Simulation summary

Crystal, Symmetry, Functional, Remark, Formation energy referenced to the P6422 phases of SiO2 and SnO2 [meV atom⁻¹]
SnSi2O6, C222, PBEsol, doubtful: it includes the strain energy of another functional's geometry, -0.584